Simulation summary

crystal & symmetry & case & method & remark & result \\
\hline
CaCu$_2$Ge & P6$_3$/mmc, no. 194 & - & OFR2 & - & density of states within about 0.2 eV of the Fermi level 0.375 states/eV per atom \\
Sc$_4$PtCu$_2$Ga & R$\bar{3}$m, no. 166 & (10$\bar{1}$0) facet, 5.3 Å thick & r2SCAN+SOC & - & density of states within about 0.2 eV of the Fermi level 0.778 states/eV per atom \\
SrLa$_5$In$_6$ & Immm, no. 71 & (001) facet, 8.3 Å thick & BLYP & - & density of states within about 0.2 eV of the Fermi level 1.365 states/eV per atom \\
WRu$_2$Al & Fm$\bar{3}$m, no. 225 & (110) facet, 10.7 Å thick & r2SCAN & - & density of states within about 0.2 eV of the Fermi level 0.526 states/eV per atom \\
Au$_5$AgZn$_4$ & P4/mmm, no. 123 & (110) facet, 4.3 Å thick & PBEsol & - & density of states within about 0.2 eV of the Fermi level 0.341 states/eV per atom \\
Fe$_2$Co$_3$Pt$_5$ & P4/mmm, no. 123 & (110) facet, 7.6 Å thick & HSE06 & doubtful: the cells may be in different spin or electronic states, so their differences needn't come from the stated change & density of states within about 0.2 eV of the Fermi level 0.329 states/eV per atom; spin polarisation near the Fermi level -30.91 %; largest spin moment on one atom 3.553 μB \\
Au$_3$Ag & P$\bar{6}$m2, no. 187 & (11$\bar{2}$0) facet, 8.6 Å thick & r2SCAN & - & density of states within about 0.2 eV of the Fermi level 0.308 states/eV per atom \\
CaSc$_2$Pt$_3$ & P4/mmm, no. 123 & (101) facet, 12.4 Å thick & r2SCAN+SOC & doubtful & density of states within about 0.2 eV of the Fermi level 0.591 states/eV per atom \\
Co$_2$Ni$_3$Al$_2$ & C2/m, no. 12 & - & WC & - & density of states within about 0.2 eV of the Fermi level 0.890 states/eV per atom; spin polarisation near the Fermi level -40.05 %; largest spin moment on one atom 1.320 μB \\
TiRu$_5$Al$_4$ & P4/mmm, no. 123 & - & HISS & - & density of states within about 0.2 eV of the Fermi level 0.478 states/eV per atom \\
ScVFe2 & P4/mmm & - & r2SCAN & - & density of states within about 0.2 eV of the Fermi level 0.466 states/eV per atom \\
NbW$_3$Mo$_2$ & P4/mmm, no. 123 & - & WC & - & density of states within about 0.2 eV of the Fermi level 0.480 states/eV per atom \\
Ni$_2$AlP & P2$_1$/c, no. 14 & (010) facet, 8.2 Å thick & HSE06 & - & density of states within about 0.2 eV of the Fermi level 0.278 states/eV per atom \\
HoSb & Fm-3m & (110) surface, 4.3 Å film & LDA & - & density of states within about 0.2 eV of the Fermi level 9.089 states/eV per atom; spin polarisation near the Fermi level -93.49 %; largest spin moment on one atom 3.581 μB \\
PtPdTeSe$_3$ & Pc, no. 7 & (010) facet, 6.0 Å thick & MGGAC & - & density of states within about 0.2 eV of the Fermi level 0.376 states/eV per atom \\
Cu$_8$Al & I4/mmm, no. 139 & (110) facet, 10.8 Å thick & HSE06 & doubtful & density of states within about 0.2 eV of the Fermi level 0.301 states/eV per atom \\
Hf$_2$PdCu$_2$ & P4/mbm, no. 127 & (100) facet, 3.4 Å thick & PBEsol & doubtful & density of states within about 0.2 eV of the Fermi level 0.989 states/eV per atom \\
MgInSnBi & P4mm, no. 99 & (110) facet, 14.6 Å thick & PBEsol & doubtful & density of states within about 0.2 eV of the Fermi level 0.438 states/eV per atom \\
YbAl$_3$ & - & (311) surface slab, thickness ~8 Å, In replacing the outermost Al atoms & HSE06 & - & density of states within about 0.2 eV of the Fermi level 0.369 states/eV per atom \\
InPd$_4$Sb$_3$ & - & (010) surface slab, thickness ≈ 11 Å, indices referred to the ordered cell & HISS+SOC & doubtful: the cells may differ in a second way, such as a distortion that only some of them made, so their differences needn't come from the stated change & density of states within about 0.2 eV of the Fermi level 0.471 states/eV per atom \\
MoNiCu2 & P4mm & (110) surface, 7.3 Å film & r2SCAN+rVV10 & - & density of states within about 0.2 eV of the Fermi level 0.662 states/eV per atom \\
Cu$_3$In$_2$ & P$\bar{3}$m1, no. 164 & (0001) facet, 21.5 Å thick & r2SCAN+rVV10 & doubtful & density of states within about 0.2 eV of the Fermi level 0.304 states/eV per atom \\
Mg$_4$IrRhGe$_2$ & P$\bar{6}$m2, no. 187 & (11$\bar{2}$0) facet, 10.7 Å thick & mTASK & - & density of states within about 0.2 eV of the Fermi level 0.362 states/eV per atom \\
Mo$_2$CSi & P$\bar{6}$m2, no. 187 & (11$\bar{2}$0) facet, 5.9 Å thick & HISS & - & density of states within about 0.2 eV of the Fermi level 0.325 states/eV per atom \\